formula & space group & functional & result \\
\hline
Li$_3$Ce$_2$NpSe$_6$ & C2/m & r²SCAN & effective electron mass at 13° to the [101] direction 1.0 m₀; conduction-band effective mass along b 1.3 m₀; effective electron mass at 10° to the [10−1] direction 1.4 m₀ \\
C$_{11}$H$_{15}$NO$_4$ & P2$_1$ & r2SCAN+rVV10 & conduction-band effective mass along b 7.6 m₀; electron effective mass at 3° from the a axis 11 m₀ \\